1. isolated N adatom on a 1T-SnS2 monolayer: r2SCAN+rVV10 (remark: not checked against measurements; one such structure, met by chance) adsorption energy from the free atom, once it has entered or rearranged the surface -2.460 eV
2. isolated Re adatom on Rh(100): r2SCAN+rVV10 (remark: this method missed its lab check on metal adatoms; the program warned about an electronic state; one such structure, met by chance) adsorption energy from the free atom, once it has entered or rearranged the surface -6.899 eV
3. one Ta atom adsorbed on the Cu(100) slab with an applied equibiaxial tensile strain of 3%: r2SCAN+rVV10 (remark: this method missed its lab check on metal adatoms; functionals disagree on its spin; one such structure, met by chance) adsorption energy from the free atom, once it has entered or rearranged the surface -6.180 eV
4. a single Mo adatom on two layers of pseudomorphic Cu on Pt(111): DFT-PBEsol (remark: the same calculation in r2SCAN+rVV10 missed its lab check on metal adatoms; functionals disagree on its spin; the added element's arrangement is assumed; one such structure, met by chance) adsorption energy from the free atom, once it has entered or rearranged the surface -4.417 eV
5. single W atom adsorbed at the B step edge (triangular microfacet) of Ag(111): r2SCAN+rVV10 (remark: this method missed its lab check on metal adatoms; one such structure, met by chance) adsorption energy from the free atom, once it has entered or rearranged the surface -4.062 eV
6. one Pt atom adsorbed on the Ni(111) slab with an applied equibiaxial tensile strain of 1.5%: RPBE (remark: the same calculation in r2SCAN+rVV10 missed its lab check on metal adatoms; one such structure, met by chance) adsorption energy from the free atom, once it has entered or rearranged the surface -4.503 eV
7. a single Ta adatom at an A step (with a square microfacet) of Ti(0001): DFT-PBEsol (remark: the same calculation in r2SCAN+rVV10 missed its lab check on metal adatoms; one such structure, met by chance) adsorption energy from the free atom, once it has entered or rearranged the surface -8.097 eV